Calculated properties

We ran r2SCAN+rVV10 on Al$_5$Sb$_3$Te$_3$ [Pmm2, #25] and found that its density of states effective mass for electrons is 0.77 m₀, its effective DOS N$_c$ (T = 300 K) is 1.7e+19 per cm³, its energy offset of the second conduction band from the first is 0.00 eV, its hole mass is 0.78 m₀, its m*$_{DOS}$,h is 1.7 m₀ and its VB effective density of states at 300 K is 5.7e+19 per cm³.

We ran r2SCAN+U on MgMn$_2$Fe$_2$P$_4$O$_{16}$ [P1, #1] and found that its density of states effective mass for electrons is 4.6 m₀, its effective DOS N$_c$ (T = 300 K) is 2.5e+20 per cm³, its separation between the lowest conduction band and the next one of the same spin is 0.67 eV, its m*$_{DOS}$,h is 17 m₀, its VB effective density of states at 300 K is 1.8e+21 per cm³ and its energy separation to the next valence band of the same spin is 0.29 eV.

We ran r2SCAN+U on NiAg$_4$F$_6$ [P4/mnc, #128] and found that its density of states effective mass for electrons is 0.39 m₀, its effective DOS N$_c$ (T = 300 K) is 6.1e+18 per cm³, its separation between the lowest conduction band and the next one of the same spin is 2.55 eV, its energy distance to the bottom of the conduction band of opposite spin is 0.02 eV, its hole mass is 5.8 m₀ and its m*$_{DOS}$,h is 6.9 m₀.

When FePO4 [Pna21] is calculated with r2SCAN+U, the density of states effective mass for electrons is 21 m₀, the effective DOS N$_c$ (T = 300 K) is 2.4e+21 per cm³, the separation between the lowest conduction band and the next one of the same spin is 0.00 eV, the hole mass is 5.8 m₀, the m*$_{DOS}$,h is 8.1 m₀ and the VB effective density of states at 300 K is 5.8e+20 per cm³.

When C13H15NO4S [P21] is calculated with r2SCAN+rVV10, the density of states effective mass for electrons is 4.5 m₀, the effective DOS N$_c$ (T = 300 K) is 2.4e+20 per cm³, the energy offset of the second conduction band from the first is 0.07 eV, the hole mass is 14 m₀, the m*$_{DOS}$,h is 14 m₀ and the VB effective density of states at 300 K is 1.3e+21 per cm³.

When EuHP4O12 [P-1] is calculated with r2SCAN, the density of states effective mass for electrons is 12 m₀, the effective DOS N$_c$ (T = 300 K) is 1.1e+21 per cm³, the separation between the lowest conduction band and the next one of the same spin is 0.00 eV, the energy distance to the bottom of the conduction band of opposite spin is 3.80 eV, the m*$_{DOS}$,h is 15 m₀ and the VB effective density of states at 300 K is 1.5e+21 per cm³.

When PuO$_5$As [C2/c, #15] is calculated with r2SCAN, the density of states effective mass for electrons is 24 m₀, the effective DOS N$_c$ (T = 300 K) is 2.9e+21 per cm³, the separation between the lowest conduction band and the next one of the same spin is 0.05 eV, the hole mass is 9.4 m₀, the m*$_{DOS}$,h is 12 m₀ and the VB effective density of states at 300 K is 9.9e+20 per cm³.

When NpBa$_2$Na$_3$O$_6$ [C2/m, #12] is calculated with r2SCAN, the density of states effective mass for electrons is 7.1 m₀, the effective DOS N$_c$ (T = 300 K) is 4.8e+20 per cm³, the separation between the lowest conduction band and the next one of the same spin is 0.01 eV, the energy distance to the bottom of the conduction band of opposite spin is 0.48 eV, the hole mass is 16 m₀ and the m*$_{DOS}$,h is 9.8 m₀.

We ran r2SCAN on disilver tungstate [Pnnm, #58] and found that its density of states effective mass for electrons is 3.2 m₀, its effective DOS N$_c$ (T = 300 K) is 1.5e+20 per cm³, its energy offset of the second conduction band from the first is 0.00 eV, its hole mass is 8.4 m₀, its m*$_{DOS}$,h is 7.3 m₀ and its VB effective density of states at 300 K is 5e+20 per cm³.

We ran r2SCAN on indium orthotantalate [Cmmm, #65] and found that its density of states effective mass for electrons is 0.81 m₀, its effective DOS N$_c$ (T = 300 K) is 1.8e+19 per cm³, its energy offset of the second conduction band from the first is 1.61 eV, its hole mass is 2.1 m₀, its m*$_{DOS}$,h is 2.0 m₀ and its VB effective density of states at 300 K is 7.1e+19 per cm³.

When FeCo$_3$Sr$_6$O$_{12}$ [C2, #5] is calculated with r2SCAN+U, the density of states effective mass for electrons is 7.5 m₀, the effective DOS N$_c$ (T = 300 K) is 5.2e+20 per cm³, the separation between the lowest conduction band and the next one of the same spin is 0.41 eV, the energy distance to the bottom of the conduction band of opposite spin is 0.15 eV, the hole mass is 5.0 m₀ and the m*$_{DOS}$,h is 4.5 m₀.

When Ba2ZnSbP [P21/m] is calculated with r2SCAN+rVV10, the density of states effective mass for electrons is 1.8 m₀, the effective DOS N$_c$ (T = 300 K) is 6.1e+19 per cm³, the energy offset of the second conduction band from the first is 0.00 eV, the hole mass is 0.26 m₀, the m*$_{DOS}$,h is 0.46 m₀ and the VB effective density of states at 300 K is 7.9e+18 per cm³.

When Sn$_2$PuTlCl$_8$ [P-1, #2] is calculated with r2SCAN+rVV10, the density of states effective mass for electrons is 9.7 m₀, the effective DOS N$_c$ (T = 300 K) is 7.5e+20 per cm³, the separation between the lowest conduction band and the next one of the same spin is 0.00 eV, the energy distance to the bottom of the conduction band of opposite spin is 1.36 eV, the m*$_{DOS}$,h is 19 m₀ and the VB effective density of states at 300 K is 2.1e+21 per cm³.

We ran r2SCAN on calcium indium oxide [Cmcm, #63] and found that its density of states effective mass for electrons is 0.27 m₀, its effective DOS N$_c$ (T = 300 K) is 3.5e+18 per cm³, its energy offset of the second conduction band from the first is 1.84 eV, its hole mass is 2.4 m₀, its m*$_{DOS}$,h is 5.3 m₀ and its VB effective density of states at 300 K is 3.1e+20 per cm³.

We ran r2SCAN on IrFrTeO$_6$ [Imma, #74] and found that its density of states effective mass for electrons is 1.3 m₀, its effective DOS N$_c$ (T = 300 K) is 3.6e+19 per cm³, its separation between the lowest conduction band and the next one of the same spin is 0.04 eV, its hole mass is 2.3 m₀, its m*$_{DOS}$,h is 3.8 m₀ and its VB effective density of states at 300 K is 1.8e+20 per cm³.

When NpLi$_2$Cs$_2$Te$_4$ [C2/m, #12] is calculated with r2SCAN+rVV10, the density of states effective mass for electrons is 7.6 m₀, the effective DOS N$_c$ (T = 300 K) is 5.3e+20 per cm³, the separation between the lowest conduction band and the next one of the same spin is 0.00 eV, the hole mass is 1.8 m₀, the m*$_{DOS}$,h is 2.2 m₀ and the VB effective density of states at 300 K is 8.5e+19 per cm³.

We ran r2SCAN on ReBaLi$_3$N$_3$ [R-3, #148] and found that its density of states effective mass for electrons is 2.8 m₀, its effective DOS N$_c$ (T = 300 K) is 1.2e+20 per cm³, its energy offset of the second conduction band from the first is 0.30 eV, its hole mass is 1.3 m₀, its m*$_{DOS}$,h is 5.3 m₀ and its VB effective density of states at 300 K is 3.1e+20 per cm³.

We ran r2SCAN+rVV10 on RbPuSnBr6 [P1] and found that its density of states effective mass for electrons is 15 m₀, its effective DOS N$_c$ (T = 300 K) is 1.4e+21 per cm³, its separation between the lowest conduction band and the next one of the same spin is 0.04 eV, its energy distance to the bottom of the conduction band of opposite spin is 1.47 eV, its m*$_{DOS}$,h is 23 m₀ and its VB effective density of states at 300 K is 2.7e+21 per cm³.

We ran r2SCAN on dipotassium acetylide [I4$_1$/acd, #142] and found that its density of states effective mass for electrons is 2.2 m₀, its effective DOS N$_c$ (T = 300 K) is 8.2e+19 per cm³, its energy offset of the second conduction band from the first is 0.00 eV, its hole mass is 8.3 m₀, its m*$_{DOS}$,h is 18 m₀ and its VB effective density of states at 300 K is 1.9e+21 per cm³.

When Mg$_3$Ca$_4$H$_{14}$ [P-62m, #189] is calculated with r2SCAN, the density of states effective mass for electrons is 3.0 m₀, the effective DOS N$_c$ (T = 300 K) is 1.3e+20 per cm³, the energy offset of the second conduction band from the first is 0.00 eV, the hole mass is 1.3 m₀, the m*$_{DOS}$,h is 1.6 m₀ and the VB effective density of states at 300 K is 5.1e+19 per cm³.

We ran r2SCAN+U+rVV10 on MnTlRbCl$_4$ [P2$_1$/m, #11] and found that its density of states effective mass for electrons is 1.1 m₀, its effective DOS N$_c$ (T = 300 K) is 2.8e+19 per cm³, its separation between the lowest conduction band and the next one of the same spin is 0.16 eV, its hole mass is 14 m₀, its m*$_{DOS}$,h is 13 m₀ and its VB effective density of states at 300 K is 1.1e+21 per cm³.

When YNaRb$_2$Br$_6$ [P2$_1$/c, #14] is calculated with r2SCAN+rVV10, the density of states effective mass for electrons is 6.2 m₀, the effective DOS N$_c$ (T = 300 K) is 3.9e+20 per cm³, the energy offset of the second conduction band from the first is 0.00 eV, the hole mass is 6.8 m₀, the m*$_{DOS}$,h is 12 m₀ and the VB effective density of states at 300 K is 1e+21 per cm³.

We ran r2SCAN on Ti2O(PO4)2 [P-1] and found that its density of states effective mass for electrons is 13 m₀, its effective DOS N$_c$ (T = 300 K) is 1.2e+21 per cm³, its energy offset of the second conduction band from the first is 0.00 eV, its hole mass is 11 m₀, its m*$_{DOS}$,h is 11 m₀ and its VB effective density of states at 300 K is 8.7e+20 per cm³.

We ran r2SCAN+U on WCrSr$_2$O$_6$ [I4/mmm, #139] and found that its density of states effective mass for electrons is 6.8 m₀, its effective DOS N$_c$ (T = 300 K) is 4.4e+20 per cm³, its separation between the lowest conduction band and the next one of the same spin is 0.00 eV, its hole mass is 1.4 m₀, its m*$_{DOS}$,h is 2.8 m₀ and its VB effective density of states at 300 K is 1.2e+20 per cm³.